Computed values

Calculations on Zn2HgSe3 in I212121 with DFT-LDA yield a calculated bandgap of 0.00 eV.